Simulation summary

Within r2SCAN with HSE06 band edges, the interface between Pd₂Si and AlGaAs₂(110) (remark: this method failed a lab check: a barrier's change between two contacts on one III–V crystal; this method failed a lab check: a barrier's change between two nitrides or other such compounds on Si or Ge) is found to have an electron barrier of 1.00 eV and a hole barrier of 0.737 eV.
the Nb₂₁S₈(100) [I4/m]/CaO(100) [Fm-3m] interface was studied in r2SCAN+rVV10 with HSE06 band edges (remark: this method failed a lab check: a barrier's change between two metals on one substrate), where its electron barrier equals 1.36 eV and its hole barrier equals 3.95 eV.
the interface between Pt and Si(001) was studied in r2SCAN with HSE06 band edges, where its electron barrier equals 0.658 eV and its hole barrier equals 0.461 eV. Experimentally, Pt on Si has a Schottky barrier for electrons of 0.9 eV (n-type Si) and a Schottky barrier for holes of 0.25 eV (300 K, p-type).
Within r2SCAN+rVV10 with HSE06 band edges, the Cu₃Al(100) [Pmmn]/BP(110) [F-43m] interface (remark: this method failed a lab check: a barrier's change between two metals on one substrate) is found to have an electron barrier of 1.23 eV and a hole barrier of 0.717 eV.
the CuAu₃(111) [Pm-3m]/MoS₂(0001) [P6₃/mmc] interface was studied in r2SCAN+rVV10 with HSE06 band edges (remark: this method failed a lab check: a barrier's change between two metals on one substrate), where its electron barrier equals 0.538 eV and its hole barrier equals 0.908 eV.
SrSi on Si(110) was studied in r2SCAN with HSE06 band edges, where its electron barrier equals 0.449 eV and its hole barrier equals 0.670 eV.
the interface between Ni and BeTe(110) was studied in r2SCAN with HSE06 band edges (remark: this method failed a lab check: a barrier's change between two contacts on one III–V crystal; this method failed a lab check: a barrier's change between two nitrides or other such compounds on Si or Ge), where its electron barrier equals 1.37 eV and its hole barrier equals 1.04 eV.
Within r2SCAN+rVV10 with HSE06 band edges, the In(101) [I4/mmm]/CuScS₂(11-20) [P3m1] interface (remark: this method failed a lab check: a barrier's change between two metals on one substrate) is found to have an electron barrier of 0.674 eV and a hole barrier of 1.17 eV.